DFT results

Mg6ZnCd3O10 in #6
functional: DFT-PBE
enthalpy of mixing ΔH_mix from the R-3m end members Mg3Zn2O5 and Mg3Cd2O5: 11.69 meV per atom